Calculated properties

Calculations on a Ga atom (bonded to 4 O; 2.89 Å from the defect) at an O vacancy holding one H (charge -1; as H on metal; the missing O was bonded to 3 In; nearest metals In at 1.6 Å, In at 2.1 Å, In at 2.2 Å, Ga at 2.9 Å and Ga at 3.5 Å) in amorphous InGaZnO4 (cooled at 3 K/ps) with r²SCAN (remark: not checked against measurements; a learned potential made the glass; metals trap two of the electrons, and in HSE06 such forms are almost never as stable as charge +1; without the cell's charged background, about 0.2 eV higher per unit of positive charge; with the core hole its sign may differ) yield an initial-state Ga 1s core-level binding energy shift relative to the Ga average in the defect-free film of -0.01 eV and an initial-state contribution to the Ga 1s binding energy shift, referenced to the same atom with no defect present of -0.01 eV.

With r²SCAN, we obtain for a Ga atom (bonded to 4 O; 3.16 Å from the defect) at interstitial H (charge +1; as a hydroxyl; nearest metals In at 2.7 Å, Ga at 2.7 Å, In at 2.8 Å, In at 2.8 Å and Ga at 3.2 Å) in amorphous In-Ga-Zn oxide (In:Ga:Zn = 4:2:3) (remark: not checked against measurements; a learned potential made the glass; without the cell's charged background, about 0.2 eV higher per unit of positive charge; with the core hole its sign may differ) an initial-state Ga 1s core-level binding energy shift relative to the Ga average in the defect-free film of 0.08 eV and an initial-state contribution to the Ga 1s binding energy shift, referenced to the same atom with no defect present of 0.03 eV.

Calculations on a Ga atom (bonded to 4 O; to 5 O without the defect; 3.95 Å from the defect) at an O vacancy (charge 0; the missing O was bonded to 3 Ga; nearest metals Ga at 1.7 Å, Ga at 1.9 Å, Ga at 3.1 Å, Ga at 3.2 Å and Ga at 3.7 Å) in amorphous-phase Ga2O3 with r²SCAN (remark: not checked against measurements; a learned potential made the glass; includes a lasting rearrangement of the glass; with the core hole its sign may differ) yield an initial-state Ga 1s core-level binding energy shift relative to the Ga average in the defect-free film of 0.19 eV and an initial-state contribution to the Ga 1s binding energy shift, referenced to the same atom with no defect present of -0.11 eV.

With r²SCAN, we obtain for a Ga atom (neighbours O at 1.94, 1.94, 1.97 and 2.11 Å; H at 1.55 Å; nearest metal Ga at 2.88 Å; 1.55 Å from the defect) at interstitial H (charge -1; as H on metal; nearest metals Ga at 1.6 Å, Ga at 2.4 Å, Ga at 2.9 Å, Ga at 3.0 Å and Zn at 3.1 Å) in a-Ga-Zn-O (cation ratio Ga:Zn = 5:1) (remark: not checked against measurements; a learned potential made the glass; usually not the lowest form at this charge; without the cell's charged background, about 0.2 eV higher per unit of positive charge; with the core hole its sign may differ) an initial-state Ga 1s core-level binding energy shift relative to the Ga average in the defect-free film of -0.08 eV and an initial-state contribution to the Ga 1s binding energy shift, referenced to the same atom with no defect present of -0.63 eV.

With r²SCAN, we obtain for a Ga atom (neighbours O at 1.75, 1.76 and 1.77 Å; nearest metal Zn at 3.01 Å; 2.41 Å from the defect) at an O vacancy (charge +2; the missing O was bonded to 2 Ga and 2 Zn; nearest metals Zn at 2.4 Å, Ga at 2.4 Å, Zn at 2.5 Å, Ga at 3.0 Å and Zn at 3.1 Å) in amorphous In-Ga-Zn oxide (In:Ga:Zn = 1:3:6) (remark: not checked against measurements; a learned potential made the glass; without the cell's charged background, about 0.2 eV higher per unit of positive charge; with the core hole its sign may differ) an initial-state Ga 1s core-level binding energy shift relative to the Ga average in the defect-free film of 0.83 eV and an initial-state contribution to the Ga 1s binding energy shift, referenced to the same atom with no defect present of 1.00 eV.

With r²SCAN, we obtain for a Ga atom (bonded to 5 O; to 4 O without the defect; 3.83 Å from the defect) at interstitial H (charge -1; as a hydroxyl; nearest metals Ga at 2.5 Å, In at 2.6 Å, Ga at 2.7 Å, In at 2.7 Å and In at 3.5 Å) in a-In-Ga-O (cation ratio In:Ga = 1:2) (remark: not checked against measurements; a learned potential made the glass; metals trap two of the electrons, and in HSE06 such forms are almost never as stable as charge +1; includes a lasting rearrangement of the glass; without the cell's charged background, about 0.2 eV higher per unit of positive charge; with the core hole its sign may differ) an initial-state Ga 1s core-level binding energy shift relative to the Ga average in the defect-free film of -0.19 eV and an initial-state contribution to the Ga 1s binding energy shift, referenced to the same atom with no defect present of -0.46 eV.

Calculations on a Ga atom (bonded to 4 O; 3.86 Å from the defect) at interstitial H (charge +1; as a hydroxyl; nearest metals In at 2.4 Å, Ga at 2.5 Å, In at 2.6 Å, Ga at 3.0 Å and Ga at 3.4 Å) in a-In-Ga-O (cation ratio In:Ga = 1:5) with r²SCAN (remark: not checked against measurements; a learned potential made the glass; without the cell's charged background, about 0.2 eV higher per unit of positive charge; with the core hole its sign may differ) yield an initial-state Ga 1s core-level binding energy shift relative to the Ga average in the defect-free film of 0.08 eV and an initial-state contribution to the Ga 1s binding energy shift, referenced to the same atom with no defect present of -0.03 eV.

With r²SCAN, we obtain for a Ga atom (bonded to 5 O; 3.76 Å from the defect) at interstitial H (charge +1; as a hydroxyl; nearest metals In at 2.8 Å, Ga at 2.9 Å, In at 2.9 Å, In at 3.1 Å and In at 3.1 Å) in a-In-Ga-O (cation ratio In:Ga = 3:1) (remark: not checked against measurements; a learned potential made the glass; includes a lasting rearrangement of the glass; without the cell's charged background, about 0.2 eV higher per unit of positive charge; with the core hole its sign may differ) an initial-state Ga 1s core-level binding energy shift relative to the Ga average in the defect-free film of -0.24 eV and an initial-state contribution to the Ga 1s binding energy shift, referenced to the same atom with no defect present of -0.04 eV.